Computed values

PBEsol on r2SCAN+rVV10 geometries predicts that a substrate-free HfO₂ film 8 cation layers thick, cut parallel to the (011) plane of the monoclinic P21/c crystal (with 4 adsorbed H₂O per face in a 37 Å² surface unit cell) (remark: not checked against measurements; some molecules are loosely bound and turn easily; sensitive to the arrangement of H) has an abs. face-to-face vacuum-level offset of 0.01 eV.
PBEsol on r2SCAN+rVV10 geometries gives a substrate-free ZrO₂ film 6 cation layers thick, cut parallel to the (001) plane of the monoclinic P21/c crystal (with 1 adsorbed HCl per face in a 27 Å² surface unit cell) (remark: not checked against measurements; sensitive to the arrangement of H) an abs. face-to-face vacuum-level offset of 0.04 eV.